Na2PdSe2 (space group Cmc21), (100) surface, 3.7 Å film; PBEsol; specific surface energy: 0.62 J/m^2
tetragonal Sc5Si3 (space group I4/mcm, #140), (101) facet, 11.9 Å thick layer; rev-vdW-DF2 (remark: doubtful: it includes the strain energy of another functional's geometry); specific surface energy: 1.49 J/m^2